DFT results

A free-standing 1.12 nm thick (111) film of RuAl [Pm-3m] (13 atomic layers, both faces Al-terminated, with 6.5 F atoms/nm² adsorbed in an ordered layer on the top face, 300 K, current along [1-21]) was studied in RPBE on rescaled r2SCAN geometries (remark: not checked against measurements), where its ballistic electrical conductance per unit width with a rigid -0.2 eV shift of the Fermi level equals 12.3 G₀/nm, its ballistic electrical conductance per unit width with a rigid -0.1 eV shift of the Fermi level equals 11.6 G₀/nm, its ballistic electrical conductance per unit width with a rigid +0.1 eV shift of the Fermi level equals 9.87 G₀/nm and its ballistic electrical conductance per unit width with a rigid +0.2 eV shift of the Fermi level equals 8.36 G₀/nm.